[r²SCAN] tetragonal Ba2Mn2CuAlAs4 in P-4m2: largest atomic moment = 3.89 μB, magnetisation = 0.00 T, lead of parallel spins over the best other order = -467 meV per magnetic atom